{"compound": "otherwise hydrogen-saturated 2×1 silicon (001) surface", "system": "band of the rock of SiH3 bonded to Si (2 modes per cell) at the reacting site after the step Si2H6(g) → SiH3* + SiH3* (at the two atoms of one dimer (bare Si and bare Ge)), slab model with a cell area of 2.4 nm²", "method": "rev-vdW-DF2", "remark": "the product may have lower forms", "harmonic wavenumber (intensity-weighted mean) [cm-1]": 503}